C30H18N6O4S12 (space group P-1) was studied in HSE06 hybrid DFT, where its calculated band-gap energy equals 1.06 eV.
Ti$_2$Eu$_2$BaO$_7$ (space group I4/mmm, No. 139) was studied in r2SCAN meta-GGA, where its m$_h$ (∥ ab) equals 21 m_0.